AgLaSTe (R-3m), (0001) facet, terminated by Ag over Te | r²SCAN+rVV10 | outer atoms move out from slab middle (Ag) -0.71 Å